With HSE12s, we obtain for Cd6Ni (R-3) (remark: without LO-TO splitting) an ω_max(Γ) of 146 cm^-1. Calculations on CdS3SeSn3 (R3m) with SevenNet-0 (machine-learned potential) (remark: without LO-TO splitting) yield an ω_max(Γ) of 226 cm^-1. Calculations on AsB2P (P3m1) (+2.4% (0001) biaxial strain, out-of-plane dimension fixed) with PBEsol (remark: without LO-TO splitting) yield an ω_max(Γ) of 742 cm^-1. With HSE06, we obtain for Ti2RhAl5 (C2/m) (remark: without LO-TO splitting) an ω_max(Γ) of 407 cm^-1. With HSE06, we obtain for CuTi2V3 (R-3m) (remark: without LO-TO splitting) an ω_max(Γ) of 345 cm^-1. With PET-OMat-S (machine-learned potential), we obtain for PdSrTl (P-62m) (remark: without LO-TO splitting) an ω_max(Γ) of 127 cm^-1. Calculations on Zr5Zn4Al (P4/mmm) with HSE06 (remark: doubtful: it relaxed to a cell whose proportions differ from the given one's by over 8%; without LO-TO splitting) yield an ω_max(Γ) of 291 cm^-1. Calculations on BTaW (P4/mbm) with HSE06 (remark: without LO-TO splitting) yield an ω_max(Γ) of 595 cm^-1. With PBEsol, we obtain for AsIn3PSb (Pm) (remark: without LO-TO splitting) an ω_max(Γ) of 304 cm^-1. Calculations on Cu2IrTe6 (P-31m) with SevenNet-0 (machine-learned potential) (remark: without LO-TO splitting) yield an ω_max(Γ) of 154 cm^-1. Calculations on MoTa5W4 (P4/mmm) with EAM (force field) (remark: without LO-TO splitting) yield an ω_max(Γ) of 204 cm^-1. Calculations on Nb2O10TaV (Cm) with PET-OMAD-S+D3(BJ) (machine-learned potential) (remark: without LO-TO splitting) yield an ω_max(Γ) of 956 cm^-1. Calculations on UPb (P4/mmm) with PBEsol (remark: without LO-TO splitting) yield an ω_max(Γ) of 126 cm^-1. With SevenNet-0 (machine-learned potential), we obtain for Mn2MoN (P-6m2) (remark: without LO-TO splitting) an ω_max(Γ) of 416 cm^-1. With PBEsol, we obtain for BaFeSeO6 (P312) (remark: without LO-TO splitting) an ω_max(Γ) of 699 cm^-1. With r2SCAN+D3(BJ), we obtain for C10H16N4O4 (P2_1/c) (under 2 GPa) (remark: without LO-TO splitting) an ω_max(Γ) of 3252 cm^-1. Calculations on PdPtSi2 (P4mm) with MACE-MPA-0 (machine-learned potential) (remark: without LO-TO splitting) yield an ω_max(Γ) of 353 cm^-1. Calculations on CrIrMn2 (Fm-3m) with PET-OMat-S (machine-learned potential) (remark: without LO-TO splitting) yield an ω_max(Γ) of 219 cm^-1. Calculations on Cd3SnTe3S (Cm) with PET-OMAD-S (machine-learned potential) (remark: without LO-TO splitting) yield an ω_max(Γ) of 290 cm^-1. Calculations on Au3CuIn4La2 (P-4m2) with PET-MAD-S 1.6 (machine-learned potential) (remark: without LO-TO splitting) yield an ω_max(Γ) of 191 cm^-1. Calculations on BaLu2O5Pd (P4/mbm) with SevenNet-0 (machine-learned potential) (remark: without LO-TO splitting) yield an ω_max(Γ) of 678 cm^-1. Calculations on AgHSeZn (R-3m) with PET-OMAD-S (machine-learned potential) (remark: without LO-TO splitting) yield an ω_max(Γ) of 1482 cm^-1. Calculations on AlGa4InN6 (P3) with PET-OMAD-S (machine-learned potential) (remark: without LO-TO splitting) yield an ω_max(Γ) of 708 cm^-1. Calculations on Ag2Al4IrPt (P4mm) with SevenNet-l3i5 (machine-learned potential) (remark: without LO-TO splitting) yield an ω_max(Γ) of 385 cm^-1.